crystal, symmetry, method, reflectance (450 nm) [%], reflectance (550 nm) [%], reflectance (633 nm) [%], reflectance (650 nm) [%]
Zr2MnSi2, P4/mbm, r2SCAN, 45, 47, 49, 50
Ta5Mn4Pd, P4/mmm, r2SCAN, 57, 57, 55, 55
CoNi2Ga4, I4/mmm, r2SCAN, 45, 49, 47, 47
Y₂Rh₅SnSi₂, P4/mbm, r2SCAN, 40, 46, 53, 54
Zr₆AuIn, Pm3̄, r2SCAN, 61, 65, 73, 73
Tb₆Ni₂Sn, Immm, r2SCAN, 51, 50, 54, 55
BaYMn₂S₅, P4/mmm, r2SCAN, 30, 24, 22, 22
YGa₂Si, P4/mmm, r2SCAN, 70, 69, 68, 68
Nb₅Ru₁₀ZnB₄, P4/m, r2SCAN, 57, 56, 56, 56
Ho5Mg24, I-43m, r2SCAN, 70, 70, 75, 75
Zr₂MoGa, P4/mmm, r2SCAN, 55, 54, 55, 54
Nb2Rh3In, P4/mmm, r2SCAN, 55, 61, 61, 61
Sc4NbRu5, P4/mmm, r2SCAN, 47, 48, 50, 52
Zr4Nb3, P21/m, r2SCAN, 51, 52, 60, 62
LaIrGa, P-62m, r2SCAN, 53, 49, 54, 55
Sc₃NiPd, P2₁/m, r2SCAN, 39, 48, 52, 53
SrNi₄As₃, P4/mmm, r2SCAN, 36, 49, 60, 62
LaNiPd, P-6m2, r2SCAN, 55, 56, 56, 56
Sc₃RhGa₂AlGe₂, Amm2, r2SCAN, 54, 48, 49, 50
LaPtZn₂Si, Imm2, r2SCAN, 43, 48, 55, 58
Rh₂TaSi, Cmcm, r2SCAN, 54, 55, 58, 57
Zr₄SnGeC₂, P6̄m2, r2SCAN, 49, 49, 50, 50
TiMoS₃, P2₁/m, r2SCAN, 36, 33, 34, 33
Rh₂InGa, P4/mmm, r2SCAN, 49, 45, 48, 50
Ca2NiCuSn4, Amm2, r2SCAN, 48, 46, 46, 47
MgZrNiCu, F4̄3m, r2SCAN, 48, 49, 48, 46
Y₅SnSe₄, I4/m, r2SCAN+rVV10, 32, 29, 24, 23
Li₆Sr₃Pb₅, Immm, r2SCAN, 48, 46, 45, 45
Sc6Sb3AsSe2, C2/m, r2SCAN, 40, 36, 36, 37
Pd₅Ag₂Sn, I4/mmm, r2SCAN, 57, 63, 65, 65
NbNi₄Cu, F4̄3m, r2SCAN, 58, 55, 63, 64
Ag2SbSeS2, Cmc21, r2SCAN+rVV10, 31, 28, 26, 25